Computed values

With r2SCAN, we obtain for the La₄CuZn(110) surface (P4/mmm, tetragonal) (5.2 Å film) a mean nearest-neighbour distance of 3.001 angstrom, a film thickness (nucleus to nucleus) of 2.767 angstrom and a separation of the closest pair of atoms of 2.848 angstrom.
With PBEsol, we obtain for a (010) film of CdGeN₂ (about 14 Å thick (on the ordered crystal's own axes), with Zn for the outermost Cd) a calculated min. direct gap of 1.050 eV.
With r2SCAN, we obtain for Zn substituting for Mg in MgYIn (P-62m) (11.1% Zn) an electronic density of states near the Fermi level (within about 0.4 eV) of 0.279 states/eV per atom.
With r2SCAN+SOC, we obtain for the La₂YIn₃Te₆(010) surface (C2/m, monoclinic) (20.0 Å film) (remark: doubtful: it includes the strain energy of another functional's geometry) a surface energy per unit area of 0.50 J/m^2.
Calculations on a (110) film of RhZn (about 10 Å thick, with Ag for the outermost Rh) with r2SCAN yield an electron work function of 4.69 eV.
Calculations on a chlorine-on-selenium substitution (ClSe) (site 2 of 5) in Zn₇Se₅Te₂ (R3m, rhombohedral) (1 in 15) with PET-OMat-S (machine-learned potential) yield an energy of substitution of 0.35 eV.
With mBEEF, we obtain for the ordered InAs₀.₅Sb₀.₅(100) surface (P4/nmm, tetragonal) (11.3 Å film) an electronic density of states near the Fermi level (within about 0.2 eV) of 0.414 states/eV per atom.
With LDA, we obtain for Cu₃SbS₄ (P4̄3m, cubic) an electronic density of states near the Fermi level (within about 0.4 eV) of 0.377 states/eV per atom.
Calculations on Ta₂VMo₃ (P4/mmm, tetragonal) with HSEsol yield a calculated electronic band gap of 0.00 eV.
Calculations on KSmF₄ (Pnma, orthorhombic) with OFR2 yield a maximum spin magnetic moment on a single atom of 4.725 μ_B.
With PBEsol, we obtain for the Pb₂SO₄F₂(001) surface (C2/c, monoclinic) (4.1 Å film) a valence band maximum below the vacuum level of 6.43 eV.
Calculations on the (010) surface of TaNb2Mo3 (Amm2) (4.8 Å film) with r2SCAN yield an electronic density of states near the Fermi level (within about 0.2 eV) of 0.834 states/eV per atom.